When Ni at the Σ13 (314̄0)[0001] STGB in hcp Ru (one solute atom per 0.83 nm²) is calculated with PBEsol (remark: the same calculation in r2SCAN missed its lab check), the energy change on moving the solute from a substitutional site in bulk Ru to the most stable segregation site is -0.66 eV.